Calculated properties

Y₄CTe₂ [C2/m] by r2SCAN+rVV10 => nearest neighbours (Y–C) 2.44 Å, nearest neighbours (Y–Te) 3.13 Å
Ba₅As₃ [P6₃/mcm] by r2SCAN+rVV10 => nearest neighbours (Ba–As) 3.27 Å
Cs₂LiMn(CN)₆ [C2/m] by r2SCAN => nearest neighbours (C–N) 1.16 Å, nearest neighbours (Mn–C) 1.96 Å, nearest neighbours (Li–N) 2.21 Å, nearest neighbours (Cs–N) 3.47 Å
Ba₂YbTaO₆ [R3̄] by r2SCAN => nearest neighbours (Ta–O) 2.00 Å, nearest neighbours (Yb–O) 2.21 Å, nearest neighbours (Ba–O) 2.88 Å
La4Ag2C [C2/m] by r2SCAN => nearest neighbours (La–C) 2.56 Å, nearest neighbours (Ag–Ag) 2.92 Å
Ca₈PN₄ [F4̄3m] by r2SCAN => nearest neighbours (Ca–N) 2.44 Å, nearest neighbours (Ca–P) 2.65 Å
La6ReCl10 [P1] by r2SCAN+rVV10 => nearest neighbours (La–Re) 2.56 Å, nearest neighbours (La–Cl) 2.86 Å
RaFeAsO [P4/nmm] by r2SCAN => nearest neighbours (Fe–As) 2.44 Å, nearest neighbours (Ra–O) 2.56 Å
Ba5Ge2As [I4/mcm] by r2SCAN => nearest neighbours (Ge–Ge) 2.66 Å, nearest neighbours (Ba–Ge) 3.42 Å, nearest neighbours (Ba–As) 3.61 Å
Y₂GaGe [P2₁/m] by r2SCAN => nearest neighbours (Ga–Ge) 2.60 Å, nearest neighbours (Y–Ge) 3.00 Å
Ba₆IrSe₂Br₃ [C2/m] by r2SCAN+rVV10 => nearest neighbours (Ba–Ir) 2.99 Å, nearest neighbours (Ba–Se) 3.26 Å, nearest neighbours (Ba–Br) 3.37 Å
Tl₃CrTi₂S₆ [C2/m] by r2SCAN => nearest neighbours (Cr–S) 2.42 Å, nearest neighbours (Ti–S) 2.44 Å, nearest neighbours (Tl–S) 3.34 Å
CaYB [Cmcm] by r2SCAN => nearest neighbours (B–B) 1.76 Å, nearest neighbours (Y–B) 2.62 Å, nearest neighbours (Ca–Ca) 3.29 Å
V₆NiRu₅ [Imm2] by r2SCAN => nearest neighbours (V–Ru) 2.45 Å, nearest neighbours (V–Ni) 2.46 Å
Ca₄AgZn₂ [I4/mmm] by r2SCAN => nearest neighbours (Ca–Ag) 3.18 Å, nearest neighbours (Ca–Zn) 3.18 Å
Cs₉InO₄ [I4/mcm] by r2SCAN+rVV10 => nearest neighbours (In–O) 2.08 Å, nearest neighbours (Cs–O) 2.82 Å, nearest neighbours (Cs–Cs) 4.13 Å
Ba₅Ge₂Sb [I4/mcm] by r2SCAN => nearest neighbours (Ge–Ge) 2.72 Å, nearest neighbours (Ba–Ge) 3.42 Å, nearest neighbours (Ba–Sb) 3.72 Å
La₆AgGa [I4/mmm] by r2SCAN => nearest neighbours (La–Ag) 3.27 Å, nearest neighbours (La–Ga) 3.27 Å, nearest neighbours (La–La) 3.57 Å
Fe₃CoPd₁₂ [P4/mmm] by r2SCAN => nearest neighbours (Pd–Pd) 2.72 Å
BiCu2NpO2S2 [P4mm] by r2SCAN => nearest neighbours (Bi–O) 2.28 Å, nearest neighbours (Cu–S) 2.35 Å, nearest neighbours (Np–O) 2.38 Å
BaSrIr [P2₁/m] by r2SCAN+rVV10 => nearest neighbours (Ir–Ir) 2.43 Å, nearest neighbours (Sr–Ir) 3.03 Å, nearest neighbours (Ba–Ir) 3.09 Å
MoO₂ [P4̄2₁m] by r2SCAN => nearest neighbours (Mo–O) 1.93 Å
Y₄Cu₃Al [Pmm2] by r2SCAN => nearest neighbours (Cu–Cu) 2.61 Å, nearest neighbours (Cu–Al) 2.64 Å, nearest neighbours (Y–Cu) 2.86 Å
Zr₃CoP₂ [P2₁/m] by r2SCAN => nearest neighbours (Co–P) 2.20 Å, nearest neighbours (Zr–Co) 2.51 Å, nearest neighbours (Zr–P) 2.66 Å
NaPuWMoO₈ [I4̄] by r2SCAN => nearest neighbours (Mo–O) 1.78 Å, nearest neighbours (W–O) 1.79 Å, nearest neighbours (Pu–O) 2.43 Å, nearest neighbours (Na–O) 2.48 Å
Ba2CuGa [Cm] by r2SCAN+rVV10 => nearest neighbours (Cu–Ga) 2.57 Å, nearest neighbours (Ba–Cu) 3.33 Å
Ba₄Sr₃Ag [P4/mmm] by r2SCAN => nearest neighbours (Ba–Ag) 3.53 Å, nearest neighbours (Ba–Ba) 3.88 Å, nearest neighbours (Sr–Sr) 4.18 Å
RbK₂U₂S₇ [Cmcm] by r2SCAN+rVV10 => nearest neighbours (U–S) 2.43 Å, nearest neighbours (K–S) 3.14 Å, nearest neighbours (Rb–S) 3.61 Å
TlAgRhF₆ [P312] by r2SCAN => nearest neighbours (Rh–F) 1.93 Å, nearest neighbours (Ag–F) 2.40 Å, nearest neighbours (Tl–F) 2.73 Å
Sr₅Ni₄Zn [C2/m] by r2SCAN => nearest neighbours (Ni–Ni) 2.34 Å, nearest neighbours (Ni–Zn) 2.38 Å, nearest neighbours (Sr–Ni) 2.85 Å
Rb3Ag2CuCl8 [C2/m] by r2SCAN+rVV10 => nearest neighbours (Cu–Cl) 2.22 Å, nearest neighbours (Ag–Cl) 2.35 Å, nearest neighbours (Rb–Cl) 3.13 Å
Ba₈BiP₄ [F4̄3m] by r2SCAN+rVV10 => nearest neighbours (Ba–P) 3.17 Å, nearest neighbours (Ba–Bi) 3.34 Å